Calculated properties

rhombohedral Sc₆O [R-3] by r2SCAN+rVV10 (remark: the magnetic order is undecided) => largest atomic moment 0.23 μB, magnetisation 0.31 T, size of the spin polarisation at Fermi level 43 %, lead of parallel spins over the best other order 0.0 meV per magnetic atom
monoclinic MgPdAu₄ [C2/m] by r2SCAN => formation energy -0.33 eV/atom
orthorhombic Ba₃PdAs₂ [Pnma] by r2SCAN+rVV10 => shear modulus 20 GPa, Young's modulus 50 GPa
tetragonal ordered MgSe₀.₂S₀.₈ [I4/mmm] by r2SCAN => density 3.00 g/cm³, energy above competing phases 13 meV/atom, cohesive energy 3.91 eV/atom
cubic Sc₃SbTe₃ [I4₁32] by HSE06 => computed band gap 0.00 eV
Ga2Si2O7 [C2/m], (110) surface by r2SCAN => ionization potential 8.25 eV
Cu16MgZn7Ge8S32 [P-42m] by r2SCANh => formation energy -0.62 eV/atom
triclinic ordered Ca₃Fe₂Hf₀.₂₅Zr₁.₇₅SiO₁₂ [P-1] by r2SCAN+U => largest atomic moment 3.78 μB, magnetisation 0.00 T, lead of parallel spins over the best other order -14 meV per magnetic atom
CaScNi [Cmcm] by r2SCAN => magnetic moment 0.00 μB/atom
rhombohedral Ba₃Ru₂O₉ [R-3c], (10-14) surface by r2SCAN => surface energy 0.54 J/m2
hexagonal Mn₃Al₉Ge [P6₃/mmc] by r2SCAN (remark: the magnetic order is undecided) => largest atomic moment 2.27 μB, magnetisation 0.00 T, size of the spin polarisation at Fermi level 0.00 %, lead of parallel spins over the best other order -4 meV per magnetic atom
rhombohedral In₃Te₄ [R-3m] by optB88-vdW => formation energy -0.29 eV/atom